DFT results

Crystal  Symmetry  System  Method  Remark  Result
Mg3Hg3Se5Te  P3m1  -  SG4  without LO-TO splitting  highest optical phonon frequency at Γ 293 cm⁻¹
monoclinic AgCdAlTe3  Cm, no. 8  (001) plane strained biaxially by -0.8%  evGW@r2SCAN  -  calculated E_gap 1.62 eV
orthorhombic B3Al4As6Sb  Imm2, no. 44  -  PET-MAD-S 1.6 (machine-learned potential)  -  average volume per atom 19.4 Å3/atom
GeHfO3  Pm-3m  at 12 GPa  HSE  doubtful  harmonic average of the effective mass of holes over crystal directions 1.462 m0
cubic NaLaCo4O8  F-43m, no. 216  -  GGA-PBEsol  doubtful  harmonic average of the effective mass of holes over crystal directions 8.852 m0
cubic FeIrNiGa  F-43m, no. 216  -  r2SCAN+rVV10  -  magnetic moment per atom 1.00 Bohr magnetons per atom
LaAu3Al2  P6/mmm  -  GGA-PBEsol  -  average volume per atom 19.6 Å3/atom
orthorhombic PdCoNi6  Pmm2, no. 25  -  MACE-MPA-0 (machine-learned potential)  without LO-TO splitting  highest optical phonon frequency at Γ 270 cm⁻¹
BaAgPb6  P4/mmm  -  BEEF-vdW  -  average volume per atom 36.0 Å3/atom
Hf3Zr3PdSb2  P-62m  +4.5% biaxial strain in the (0001) plane, other dimensions held  PET-OMAD-S (machine-learned potential)  -  strain energy Es 64.60 meV per atom; mean in-plane stress σ∥ (positive = tensile) 10.25 GPa
tetragonal Ge  P4_32_12, no. 96  (001) plane strained biaxially by -0.5%  r²SCAN  -  calculated E_gap 0.73 eV
BaCuNiF6  C2  -  PBEsol+U  -  magnetic moment per atom 0.22 Bohr magnetons per atom
monoclinic ScSbSe3  P2_1/m, no. 11  -  HSE06+D3  -  calculated E_gap 1.15 eV
rhombohedral ScCuTe2  R-3m, no. 166  -  MACE-MPA-0 (machine-learned potential)  -  E_form -0.65 eV per atom
orthorhombic LuOBr  Pmmn, no. 59  -  rVV10  -  shear modulus (VRH average) 20.86 GPa; VRH-averaged elastic modulus E 52.51 GPa; VRH Poisson's ratio 0.259
orthorhombic GeSnSSe  Pmm2, no. 25  -  DFT-LDA  -  average volume per atom 22.0 Å3/atom
tetragonal ordered FeSn0.5Si0.5  P4/mmm, no. 123  -  GGA-PBEsol  -  average volume per atom 12.5 Å3/atom
orthorhombic RbHg2ScTe4  I222, no. 23  -  sX-LDA  -  calculated E_gap 1.66 eV
monoclinic Ti3Se4  C2/m, no. 12  -  GGA-PBEsol  -  electronic density of states near the Fermi level (within about 0.2 eV) 0.843 states/eV per atom; spin polarization near the Fermi level 7.80 %
delafossite LaCuO2  R-3m  +1.5% biaxial strain in the (11-20) plane  r²SCAN  -  calculated E_gap 2.76 eV
hexagonal KSnAs  P6_3mc, no. 186  (10-10) plane strained biaxially by +2%  SCAN  -  electron effective mass m* 0.10 m0
tetragonal WV4  I4/m, no. 87  -  GGA-PBEsol  -  average volume per atom 13.6 Å3/atom
tetragonal Y2RuZnC  P4/mmm, no. 123  -  GGA-PBEsol  without LO-TO splitting  highest optical phonon frequency at Γ 731 cm⁻¹
Ca3Ga  P4/mmm  -  GGA-PBEsol  -  ΘD (elastic) 269.5 K